Computed values

Task: estimate the RPA@r2SCAN result for LiPdH (P4/mmm).
Answer: formation energy -0.35 eV per atom

Task: estimate the DFT (r2SCAN) result for ScYPt₂ (Amm2).
Answer: calculated band gap 0.00 eV

Task: estimate the DFT (r2SCAN) result for InGaZnO₄ (R3m) ((0001) in-plane biaxial strain of +2%).
Answer: mean lattice thermal conductivity at 300 K 16.95 W/(m K), lattice thermal conductivity across the c axis at 300 K 17.94 W/(m K), lattice thermal conductivity along the c axis at 300 K 14.97 W/(m K) and mean lattice thermal conductivity at 300 K with a single isotope of each element 17.20 W/(m K)

Task: estimate the hybrid DFT (HSE06) result for tetragonal AgGaS₂ (uniaxial [001] strain of -1.5%).
Answer: calculated band gap 2.26 eV
Experiment gives unstrained AgGaS2 (chalcopyrite, I-42d) a band gap of 2.73 eV (300 K).